## Ti2TaGe6 [C222]
r²SCAN results
electron-phonon resistivity at 300 K: 19 micro-ohm cm

## Ru3Ni3Ge2Si [P-62m]
r²SCAN results
ρ: 9.696 g/cm³
average nearest-neighbor distance: 2.340 Å
a-axis lattice constant: 5.873 Å
c-axis lattice parameter: 3.741 Å
Ru-site bond length averaged over the 11 nearest neighbours: 2.687 Å

## MoW2B6 [R-3m]
HSE results
ΔHf: -0.1 eV atom⁻¹

## InAlGa2As4 [Amm2]
GGA-PBEsol results
atomic volume: 24 Å^3/atom

## Cu2CdCl4 [P-42m]
r2SCAN+D3(BJ) results
ΔHf: -0.9 eV atom⁻¹

## 1T-SnS2, +1.5% shear strain between [0001] and [11-20]
r2SCAN+D3(BJ) results
lowest optical phonon frequency at Γ (imaginary shown as negative): 208.1 1/cm

## monoclinic In2Ge2O7
HSE results
ΔHf: -1.7 eV atom⁻¹

## Y2Sc2Se3S [Pm]
PET-OMat-S (machine-learned potential) results
atomic volume: 22 Å^3/atom

## Al4SiGe3P4 [Cm], +2% biaxial strain in the (001) plane
MACE-MPA-0+D3(BJ) (machine-learned potential) results
atomic volume: 21 Å^3/atom

## LiZrNO [Pmmn]
r2SCAN+D3(BJ) results
effective mass of electrons: 0.71 m_e

## BaCaBiBr [R-3m]
LDA results
remark: doubtful
effective mass of electrons: 0.22 m_e

## TiRhAs [F-43m], +1% uniaxial strain along [111]
HSE results
a-axis lattice constant: 5.832 Å
ρ: 7.559 g/cm³
average nearest-neighbor distance: 2.521 Å
shortest Ti–X distance (X in the first shell): 2.520 Å
distance from Ti to its farthest first-shell neighbor: 2.542 Å
mean transverse strain ε_trans: -0.285 %

## Cd4HgSeTe4 [I-4], +2.4% uniaxial strain along [110], other dimensions held
Stillinger-Weber (force field) results
remark: without LO-TO splitting
maximum zone-center phonon frequency (no LO-TO splitting): 225 1/cm

## Hf2TiSnSe8 [C2/m]
HSE06+D3(BJ) results
calculated band-gap energy: 0.0 eV

## AgAu2TeSe3Br [Cm]
LDA results
remark: doubtful: it includes the strain energy of another functional's geometry
enthalpy of mixing ΔH_mix from the R3m end members Ag3TeSe3Br and Au3TeSe3Br: -7.652 meV atom⁻¹

## Hf2GaN [R3m], at 5 GPa
r²SCAN results
volumetric change: -2.780 %